* Al3Cu2 in P-3m1: rMS-RPBEl density of electronic states g(E) within roughly 0.2 eV on either side of the Fermi level 0.232 states/eV per atom
* ordered Ta0.4Nb0.6 in Fmmm: PBEsol density of electronic states g(E) within roughly 0.2 eV on either side of the Fermi level 1.452 states/eV per atom, modulus of rigidity (Hill average) 45.26 GPa, modulus of elasticity (Hill average) 125.9 GPa, Poisson's ratio from the Hill-averaged bulk and shear moduli 0.391, longitudinal wave velocity of the polycrystalline aggregate 4.567 km/s, transverse sound velocity vt of the polycrystalline aggregate 1.935 km/s
* InPd in Pm-3m, under uniaxial strain of +2.25% in the [111] direction: LAK density of electronic states g(E) within roughly 0.2 eV on either side of the Fermi level 0.333 states/eV per atom, mean Fermi speed 10.75 10⁵ m/s, strain energy 2.961 meV atom⁻¹, uniaxial stress (+ tensile, − compressive) 2.547 GPa
* CoMo2Rh in Pmmm, under uniaxial strain of +2.4% in the [001] direction: BLYP density of electronic states g(E) within roughly 0.2 eV on either side of the Fermi level 0.686 states/eV per atom, mean Fermi speed 4.356 10⁵ m/s
* Pt3Sn in P6_3/mmc: revTPSS density of electronic states g(E) within roughly 0.2 eV on either side of the Fermi level 0.547 states/eV per atom
* LaO2SbY in I4mm: LDA density of electronic states g(E) within roughly 0.2 eV on either side of the Fermi level 0.159 states/eV per atom
* AlCo in P2_13: LDA density of electronic states g(E) within roughly 0.2 eV on either side of the Fermi level 0.782 states/eV per atom
* Pt3SSe4Te in P3m1, biaxially strained by +1% in the (0001) plane: MS0 density of electronic states g(E) within roughly 0.2 eV on either side of the Fermi level 0.243 states/eV per atom
* Au2CuIn2Sn in R3m: PBEsol density of electronic states g(E) within roughly 0.2 eV on either side of the Fermi level 0.355 states/eV per atom
* FeSiY in P4/nmm: r2SCAN+SOC density of electronic states g(E) within roughly 0.2 eV on either side of the Fermi level 0.751 states/eV per atom
* InSSeZr in R3m: r2SCAN+SOC density of electronic states g(E) within roughly 0.2 eV on either side of the Fermi level 0.467 states/eV per atom, mean Fermi speed 4.635 10⁵ m/s
* Ag4CdN2 in R-3m: r2SCAN density of electronic states g(E) within roughly 0.2 eV on either side of the Fermi level 0.247 states/eV per atom
* CrRh2 in P6_3/mmc, biaxially strained by +1% in the (11-20) plane: LDA density of electronic states g(E) within roughly 0.2 eV on either side of the Fermi level 0.796 states/eV per atom, strain energy 4.716 meV atom⁻¹, avg. in-plane stress (+ = tension) 6.029 GPa
* kotulskite (PdTe) in P63/mmc: rMS-RPBEl density of electronic states g(E) within roughly 0.2 eV on either side of the Fermi level 0.503 states/eV per atom, mean Fermi speed 6.006 10⁵ m/s, free-carrier plasma energy averaged over all directions 5.980 eV, bare in-plane plasma frequency ωp,ab 5.456 eV, ωp ∥ c 6.910 eV, (ρλ)_avg over directions 9.392 10⁻¹⁶ Ω m²
* V5Au in Cmmm: vdW-DF density of electronic states g(E) within roughly 0.2 eV on either side of the Fermi level 1.014 states/eV per atom
* PtW in Pmma, cell parameters taken from TaPt: r2SCAN+SOC density of electronic states g(E) within roughly 0.2 eV on either side of the Fermi level 0.645 states/eV per atom, mean Fermi speed 3.827 10⁵ m/s